Calculated properties

P on Si's site with added H near the interface of HfO2/SiO2 on Si(001) (2.1 Å into the Si from interface 1, the upper (001) face of Si against SiO2) was studied in DFT-HSE06 (remark: one site in one model; includes a wider rearrangement of the stack; not checked against measurements), where its energy released on trapping interstitial hydrogen from 6.5 Å inside the silicon (positive if bound, Fermi energy at the silicon valence band top) equals 0.94 eV, its energy released on capture of an interstitial H atom from 6.5 Å inside the Si with the Fermi level midway between the VBM and CBM of Si equals 2.07 eV and its binding energy E_B in the n-type limit (E_F at the Si CBM, reference: H interstitial 6.5 Å into the Si, positive means bound) equals 2.04 eV.